Calculated properties

NaLaZrTiO6 (P2/m) / HSEsol (remark: doubtful: it includes the strain energy of another functional's geometry) / formation energy referenced to the Cmmm phases of NaLaTi2O6 and NaLaZr2O6: 18.55 meV/atom
(11-20)-oriented gallium mononitride surface (R-3m), film thickness 9.4 Å / PET-OMat-S (machine-learned potential) / surface energy γ: 1.44 J m-2
V3CrTe6 (R-3) / PET-OMat-S (machine-learned potential) / C44: 26.89 GPa / maximum phonon frequency at Γ (simulation cell): 224.9 cm^-1 / Poisson's ratio (Voigt–Reuss–Hill average): 0.331 / polycrystalline longitudinal sound velocity: 3.319 km s⁻¹ / v_t (polycrystal): 1.667 km s⁻¹ / Debye temperature from elastic constants: 190.5 K
Zn2SnGeN4 (Pc) / PBE+D3(BJ) / formation energy from the elements: -0.13 eV per atom
InGaAs2 (P3m1), neutral antisite In on the As sublattice (next to 3 Ga and 1 In), simulation box of 36 atoms / PBE+D4 (remark: doubtful) / total spin moment m_s of the cell: 0.221 μ_B / largest local magnetic moment (spin contribution): 0.073 μ_B
AlInO3 (P63/mmc) / HSE06@PBE / calculated band-gap energy: 4.00 eV
Mo2S3Se (C2/m), 2D sheet, thickness 1 layer / PBE+D3(BJ) / cleaving energy: 0.53 J m-2
(110)-oriented chalcopyrite magnesium silicon nitride surface, film thickness 4.9 Å / HSE06@PBE / ionization potential: 5.93 eV
In3GaSe3S (P3m1), Ge dopant on a Ga site, 1 in every 4 substituted / r2SCAN+D3(BJ) / substitution energy E_sub: 1.70 eV
Co8IrAg2Cu (Pm) / SevenNet-l3i5 (machine-learned potential) / compression modulus: 176 GPa
zirconium titanate (Pmmm) / PBEsol / cell volume per atom: 11.5 A^3/atom
(001)-oriented WMo2 surface (Fmmm), film thickness 6.7 Å / rev-vdW-DF2 / electron work function: 4.83 eV
In4Ga3AlN8 (P3m1), Sn substituting for In (site 2 of 4), 1 in 12 / MACE-MPA-0 (machine-learned potential) / substitution energy E_sub: 0.21 eV
(001)-oriented titanium(III) nitride surface, film thickness 10.5 Å / PBEsol / surface energy γ: 1.46 J m-2
(010)-oriented SnSi3CGe3 surface (Cm), film thickness 3.8 Å / rev-vdW-DF2 / EA: 4.05 eV
PtNiSi2 (Pm), neutral vacancy on the Pt sublattice (site 3 of 3), 24-site supercell, all Δμ = 0 relative to the elemental phases / PBEsol / ΔE_f: 2.08 eV
(111)-oriented Cu3Au-type LiAu3 surface, film thickness 9.2 Å / SevenNet-l3i5 (machine-learned potential) / surface energy γ: 0.60 J m-2
ZrSnS4 (P2/m), sheet, 1 layer / r2SCAN+rVV10 / cleaving energy: 0.27 J m-2
Hf2N2O (I4/mmm) / r2SCAN / cell volume per atom: 17.1 A^3/atom
Co2Si (Pnma), Ni substituting for Co (site 1 of 2), 1 in 16 / PBEsol / density of states N(E) averaged over approximately E_F ± 0.4 eV: 0.947 states/eV per atom / spin polarization P close to the Fermi level: -6.66 % / total spin moment m_s of the cell: 4.037 μ_B / largest local magnetic moment (spin contribution): 0.396 μ_B
W2MoC3 (P-6m2), neutral antisite Mo on the W sublattice, simulation box of 24 atoms / LAK / density of states N(E) averaged over approximately E_F ± 0.4 eV: 0.155 states/eV per atom
PtAgCuZn (Pmm2) / optB88-vdW (remark: doubtful: it includes the strain energy of another functional's geometry) / formation energy from the elements: -0.10 eV per atom
A15 Nb3Sn (Pm-3n), neutral Nb vacancy, 32-atom cell / PBEsol (remark: doubtful) / density of states N(E) averaged over approximately E_F ± 0.4 eV: 0.990 states/eV per atom
(10-10)-oriented wurtzite zinc monosulfide surface, film thickness 13.1 Å / PBEsol / calculated min. direct gap: 2.230 eV; vs experiment: bulk ZnS (2H, P63mc): band gap = 3.91 eV (2 K, gap at Gamma)